trigonal MoNbS2Se2 (space group P3m1), (4,4) superlattice; GFN1-xTB (tight binding); near-Fermi-level density of states (DOS, window half-width ≈ 0.4 eV) 0.548 states/eV per atom